Computed values

Task: estimate the PBEsol result for Bi2TeO6 in Aea2, orthorhombic.
Answer: electron effective mass m* 0.46 m0